galena (PbS), Sn<sub>Pb</sub> defect by hybrid DFT (HSE06) → distance from the Sn atom to its nearest neighbour, S (charge +2) 2.58 Å, displacement of the Sn atom from the lattice site (charge +2) 0.00 Å
wurtzite CdS (P63mc), Sn on S's site by hybrid DFT (HSE06) (remark: this charge state isn't settled) → distance from the Sn atom to its nearest neighbour, S (charge +4) 2.62 Å, displacement of the Sn atom from the lattice site (charge +4) 1.81 Å, distance from the Sn atom to its nearest neighbour, S (charge +2) 2.53 Å, displacement of the Sn atom from the lattice site (charge +2) 2.17 Å, distance from the Sn atom to its nearest neighbour, Cd (charge +1) 2.91 Å, displacement of the Sn atom from the lattice site (charge +1) 0.04 Å
3R-MoS<sub>2</sub> (R3m), Sn<sub>Mo</sub> defect by hybrid DFT (HSE06) → distance from the Sn atom to its nearest neighbour, S (charge 0) 2.50 Å, displacement of the Sn atom from the lattice site (charge 0) 0.00 Å, distance from the Sn atom to its nearest neighbour, S (charge -1) 2.49 Å, displacement of the Sn atom from the lattice site (charge -1) 0.01 Å, distance from the Sn atom to its nearest neighbour, S (charge -2) 2.50 Å, displacement of the Sn atom from the lattice site (charge -2) 0.02 Å
tungstenite (WS<sub>2</sub>) (P6<sub>3</sub>/mmc), Sn<sub>S</sub> defect by DD-RSH-CAM → distance from the Sn atom to its nearest neighbour, S (charge +1) 3.01 Å, displacement of the Sn atom from the lattice site (charge +1) 0.78 Å, distance from the Sn atom to its nearest neighbour, W (charge 0) 2.92 Å, displacement of the Sn atom from the lattice site (charge 0) 0.63 Å, distance from the Sn atom to its nearest neighbour, W (charge -1) 2.83 Å, displacement of the Sn atom from the lattice site (charge -1) 0.54 Å